Computed values

Task: estimate the r²SCAN result for Co₂NiFeGe₈ (Immm) (remark: doubtful: the cell and its end members may not have kept one structure).
Answer: energy of mixing from FeCoGe4 and NiCoGe4 in the Cmmm structure 17.83 meV/atom